1. short-circuited metal-ferroelectric-metal capacitor with (001)-oriented Pca21 Hf0.5Zr0.5O2 and RuAl(110) electrodes, 8 cation planes thick, ordered alloy, CsCl-type RuAl strained to fit the film, abrupt single-domain model, polarization counted from cubic fluorite, with 1/2 O added for each outermost cation at its top interface, polarized away from the top interface, at the interface that the polarization points away from: r2SCAN+rVV10 (remark: not checked against measurements) areal density of Hf(film)–Al(electrode) contacts 3.8 per nm², shortest Hf(film)–Al(electrode) distance 2.91 Å, average length of interfacial contacts between Hf atoms of the film and Al atoms of the electrode 3.18 Å, areal density of Zr(film)–Al(electrode) contacts 2.5 per nm², shortest Zr(film)–Al(electrode) distance 3.02 Å, average length of interfacial contacts between Zr atoms of the film and Al atoms of the electrode 3.06 Å